First-principles data

Calculations on Sc substituting for Ta in MgTiTa (space group P4/nmm) (1 in 8) with MS1 (remark: doubtful: it includes the strain energy of another functional's geometry) yield a substitution energy E_sub of 0.70 eV.